| compound | symmetry | system | functional | remark | result |
|---|---|---|---|---|---|
| barium osmium oxide BaOsO3 | Pm-3m | pressurized to 12 GPa | BEEF-vdW | - | density of states within about 0.2 eV of the Fermi level 0.830 states/eV per atom |
| intermetallic Ti3Zn2Ga | P-3m1 | - | AM05 | - | density of states within about 0.2 eV of the Fermi level 0.928 states/eV per atom |
| In3NPAs | P3m1 | at 4 GPa | HSEsol | - | density of states within about 0.2 eV of the Fermi level 0.077 states/eV per atom |
| Nd2PSb | P4/mmm | on the lattice of La2PSb | hybrid DFT (HSE06) | - | density of states within about 0.2 eV of the Fermi level 0.028 states/eV per atom; spin polarisation near the Fermi level -11.76 %; largest spin moment on one atom 3.037 μB |
| barium lanthanum nitride Ba3LaN4 | I4/mmm | - | hybrid DFT (HSE06) | - | density of states within about 0.2 eV of the Fermi level 0.325 states/eV per atom |
| RuPt | P4/mmm | +3.6% shear strain between [100] and [001] | vdW-DF3-opt2 | - | density of states within about 0.2 eV of the Fermi level 1.395 states/eV per atom; mean Fermi velocity 4.663 10⁵ m/s; energy relative to the unstrained cell 12.71 meV/atom; shear stress 7.642 GPa |
| intermetallic Zr2AgAuZn2 | P-6m2 | pressurized to 7.5 GPa | WC | - | density of states within about 0.2 eV of the Fermi level 0.512 states/eV per atom |
| Nb2V2GeSi | P4mm | - | hybrid DFT (HSE06) | - | density of states within about 0.2 eV of the Fermi level 0.385 states/eV per atom |
| Ti3NbPd2 | P4/mmm | - | DFT (r2SCAN) | - | density of states within about 0.2 eV of the Fermi level 1.171 states/eV per atom; shear modulus (Hill average) 33.59 GPa; Young's modulus (Hill average) 93.94 GPa; elastic constant C11 184.5 GPa; elastic constant C12 170.9 GPa; elastic constant C13 112.6 GPa |
| L12 TaRh3 | Pm-3m | -1.2% uniaxial strain along [001] | r2SCAN+rVV10 | - | density of states within about 0.2 eV of the Fermi level 0.478 states/eV per atom; mean Fermi velocity 5.634 10⁵ m/s; energy relative to the unstrained cell 2.249 meV/atom; uniaxial stress, positive in tension -4.061 GPa |
| AsP | P-3m1 | at 6 GPa | HSE06+D3(BJ) | doubtful: the k-mesh, or the interpolation on it, may be too coarse | density of states within about 0.2 eV of the Fermi level 0.119 states/eV per atom |
| intermetallic Ti2In | Cmcm | (001) biaxial strain, ε_∥ = -2.25%, ε_⊥ = 0 | hybrid DFT (HSE06) | - | density of states within about 0.2 eV of the Fermi level 0.468 states/eV per atom; energy relative to the unstrained cell 18.68 meV/atom; mean in-plane stress, positive in tension -7.762 GPa |